Calculated properties

Q: What does r2SCAN ΔSCF on r2SCAN+rVV10 geometries give for an N atom (in C3H8N; bonded to 2 C, and to Ge of the surface) of the adsorbed product of the step Hf(NEtMe)4 → Hf(NEtMe)3* + NEtMe* on bare Ge(100), with buckled dimers (p(2×2)) (coverage 0.78 per nm²) (remark: its lab check passed, but had no case like this; the product may have lower forms)?
A: The binding energy Eb of the nitrogen 1s level with respect to the vacuum level of the surface without adsorbates (calibrated to one measured line) is 402.45 eV.

Task: estimate the ωB97M-V//ωB97X-D3(BJ) result for electron-impact dissociative attachment of Cl2O gas forming ClO and Cl⁻ (remark: not checked against measurements).
Answer: thermodynamic threshold energy at 0 K -2.13 eV

Q: What does PBEsol on HSE06+D3(BJ) geometries give for the mean line of the regular Hf atoms inside the amorphous HfO2 in a stack of a-HfO2-coated WS2 monolayer (remark: one small model of the interface; the frozen core made Hf's shifts 21% too large in test molecules)?
A: The SD of the initial-state Hf 4f CLS over atomic sites is 0.25 eV.

Task: estimate the HSE06 result for oxygen-site selenium in InGaZnO4 (IGZO) (P2/m, no. 10) (cations ordered, O site, first shell of 1 Ga + 3 In with mean distance 2.15 Å, m_tot = 1 μB at q = +3 and 0 μB at q = +2, metastable (not lowest-energy) state at q = +2) (remark: it has rearranged away from the named sites; one charge is never the lowest (negative U); an unsure charge correction; one vibration describes it poorly; such values missed their lab check).
Answer: mean number of phonons emitted (Huang–Rhys factor) on relaxing in charge state +3 from the charge +2 geometry 50, accepting-mode phonon energy ħΩ for charge state +3, along the +3/+2 configuration coordinate 15 meV, mean number of phonons emitted (Huang–Rhys factor) on relaxing in charge state +2 from the charge +3 geometry 91, accepting-mode phonon energy ħΩ for charge state +2, along the +3/+2 configuration coordinate 17 meV and spectral width of the emission at T = 0 K (e⁻ capture, initial q = +3) 0.42 eV

Q: What does r2SCAN+rVV10 give for the reaction Si-OH + HF → Si-F + H2O of one molecule with one Si-OH bond in non-crystalline SiO2 with 1 mol of OH per 6 mol of Si (simulation cell Si36O75H6) (at the bond giving the lowest saddle point located) (remark: barely checked against measurements; the glass is a bond-switching model; probably about 0.2 eV too low, to judge by coupled cluster on molecules)?
A: The activation energy Ea from the lowest-energy pre-reaction state at the bond is 0.93 eV.

Task: estimate the B2GP-PLYP-D3(BJ)//ωB97X-D3(BJ) result for the gas-phase dissociative ionization e⁻ + ZnEt(NEtMe) → Zn(NEtMe) + C2H5⁺ + 2 e⁻ (remark: not checked against measurements).
Answer: thermodynamic threshold energy at 0 K 11.03 eV

Q: What does scalar-relativistic r2SCAN give for an isolated pair of neutral He and Cl atoms (lowest electronic state found, positive if the Cl end is positive)?
A: The dipole moment at R = 0.05 Å is 1.13 D, the dipole moment at R = 0.07 Å is 1.93 D, the dipole moment at R = 0.1 Å is 2.66 D, the dipole moment at R = 0.125 Å is 2.83 D, the dipole moment at R = 0.15 Å is 2.80 D and the dipole moment at R = 0.2 Å is 2.61 D.

Task: estimate the PBE0-D3(BJ) result for the gas-phase reaction Al(NH2)(NMe2)2 → Al(NMe2)2 + NH2.
Answer: reactant Al-N distance to the leaving group 1.772 angstrom, total WMBO to the leaving ligand 0.90, compliance-based force constant of the bond that breaks 382 N/m, Q_Bader(L), L = leaving ligand, reactant geometry -0.81 e and De (frozen fragment geometries) 445 kJ/mol

Q: What does scalar-relativistic ωB97M-V give for a free zirconium atom (spin-unrestricted, lowest state obtained)?
A: The net number of unpaired spins is 2.

Q: What does HSE06 ΔSCF on r2SCAN+rVV10 geometries give for a Zr atom (bonded to 4 Cl and H) of intact adsorbed ZrCl4 on Si(100)-(2×1), with one H on each dimer atom (coverage 0.85 per nm²) (remark: not checked against measurements; less sure, as electrons probably drifted into a level that the hole pulls down; less sure for a transition metal in a compound)?
A: The Zr 3d5/2 core-level shift with respect to Zr bound to 4 Cl atoms in gaseous ZrCl4 is -1.87 eV.

Task: estimate the r2SCAN+rVV10 result for a Pca2_1 ZrO2 (101) slab in vacuum (8 cation layers) (polar axis along c, 3 HF adsorbed on each surface per 37 Å² cell) (remark: not checked against measurements).
Answer: total energy of the corresponding bulk phase relative to the bulk m-phase (P21/c) 34.8 meV per cation

Q: What does ωB97M-V//ωB97X-D3(BJ) give for the reaction ReO2(OH)(g) → ReO2(g) + OH(g) (remark: not checked against measurements)?
A: The ΔE_diss(0 K) is 5.25 eV.